1. rubidium oxide in R-3m: HISS+SOC (remark: doubtful: it relaxed to a cell whose proportions differ from the given one's by over 8%) computed band gap Eg 1.99 eV